First-principles data

sixth transition state in the aqueous cleavage of the Ge-O bond of Ge(OH)F2-OGe(OH)3 (a cluster model of GeO2) by HF2⁻, 3 further explicit waters, etchant at 1 mol/L, associative path; at this point: Ge-O breaks by B3LYP-D4/C-PCM → Ge–O distance to the leaving group 3.138 angstrom, imaginary frequency magnitude 41 cm-1
second saddle point along the aqueous acid-hydrolysis pathway for Ge-O bond scission in Ge(OGeH₃)(OH)₂-OGeH₃ by H₃O⁺ (GeO₂ cluster model), 3 further explicit waters, etchant at 1 mol/L, associative path; at this point: H transfer by B3LYP-D4/C-PCM → Ge–O distance to the leaving group 2.038 angstrom, imaginary frequency magnitude 410 cm-1